DFT results

Compound  Space group  Case  Method  Density of states within about 0.2 eV of the Fermi energy [states/eV per atom]  Average electron speed at the Fermi level [10⁵ m/s]
TaMoCSn  Pmm2  on the lattice of GeMoCSn  GGA-PBE  0.906  2.936
PtCu3 intermetallic  C2/m  -2.25% biaxial strain in the (100) plane  MS2  0.386  6.432